- amorphous aluminum zirconium lanthanum titanium oxide (Zr/(Al+Zr+La+Ti) = 0.17, La/(Al+Zr+La+Ti) = 0.16, Ti/(Al+Zr+La+Ti) = 0.11): r²SCAN+rVV10 (remark: a learned potential made the glass; this method failed its lab check; its conductivities tend to be low) vibrational thermal conductivity at 600 K in the Allen–Feldman model 1.23 W/m·K
- non-crystalline Zr-Ta-La-O (cation ratio Zr:Ta:La = 85:9:6): r²SCAN+rVV10 (remark: a learned potential made the glass; this method failed its lab check; its conductivities tend to be low) vibrational thermal conductivity at 100 K in the Allen–Feldman model 0.455 W/m·K, vibrational thermal conductivity at 150 K in the Allen–Feldman model 0.651 W/m·K, vibrational thermal conductivity at 200 K in the Allen–Feldman model 0.791 W/m·K, vibrational thermal conductivity at 250 K in the Allen–Feldman model 0.889 W/m·K, vibrational thermal conductivity at 400 K in the Allen–Feldman model 1.04 W/m·K, vibrational thermal conductivity at 500 K in the Allen–Feldman model 1.09 W/m·K
- non-crystalline Si-H-O-N (14 at.% H, 10 at.% O and 8 at.% N, balance Si, 2.371 g/cm3): r²SCAN+rVV10 (remark: a learned potential made the glass; this method failed its lab check; its conductivities tend to be low) vibrational thermal conductivity at 100 K in the Allen–Feldman model 0.381 W/m·K, vibrational thermal conductivity at 150 K in the Allen–Feldman model 0.500 W/m·K, vibrational thermal conductivity at 200 K in the Allen–Feldman model 0.571 W/m·K, vibrational thermal conductivity at 250 K in the Allen–Feldman model 0.614 W/m·K, vibrational thermal conductivity at 400 K in the Allen–Feldman model 0.673 W/m·K, vibrational thermal conductivity at 500 K in the Allen–Feldman model 0.690 W/m·K
- non-crystalline SiC$_{0.667}$ (2.468 g/cm3): r²SCAN+rVV10 (remark: a learned potential made the glass; this method failed its lab check; its conductivities tend to be low) vibrational thermal conductivity at 600 K in the Allen–Feldman model 1.05 W/m·K
- non-crystalline Se-Si (46 at.% Si, balance Se): r²SCAN+rVV10 (remark: a learned potential made the glass; this method failed its lab check; its conductivities tend to be low) vibrational thermal conductivity at 100 K in the Allen–Feldman model 0.150 W/m·K, vibrational thermal conductivity at 150 K in the Allen–Feldman model 0.170 W/m·K, vibrational thermal conductivity at 200 K in the Allen–Feldman model 0.181 W/m·K, vibrational thermal conductivity at 250 K in the Allen–Feldman model 0.188 W/m·K, vibrational thermal conductivity at 400 K in the Allen–Feldman model 0.197 W/m·K, vibrational thermal conductivity at 500 K in the Allen–Feldman model 0.199 W/m·K
- non-crystalline Sn-Ge-Zn-O (cation ratio Sn:Ge:Zn = 80:14:6): r²SCAN+rVV10 (remark: a learned potential made the glass; this method failed its lab check; its conductivities tend to be low) vibrational thermal conductivity at 600 K in the Allen–Feldman model 0.881 W/m·K
- non-crystalline Se-As (47 at.% As, balance Se): r²SCAN+rVV10 (remark: a learned potential made the glass; this method failed its lab check; its conductivities tend to be low) vibrational thermal conductivity at 600 K in the Allen–Feldman model 0.152 W/m·K
- non-crystalline titanium aluminum oxide (Ti$_{0.6}$Al$_{0.4}$O$_{1.8}$): r²SCAN+rVV10 (remark: a learned potential made the glass; this method failed its lab check; its conductivities tend to be low) vibrational thermal conductivity at 100 K in the Allen–Feldman model 0.523 W/m·K, vibrational thermal conductivity at 150 K in the Allen–Feldman model 0.799 W/m·K, vibrational thermal conductivity at 200 K in the Allen–Feldman model 1.01 W/m·K, vibrational thermal conductivity at 250 K in the Allen–Feldman model 1.16 W/m·K, vibrational thermal conductivity at 400 K in the Allen–Feldman model 1.41 W/m·K, vibrational thermal conductivity at 500 K in the Allen–Feldman model 1.49 W/m·K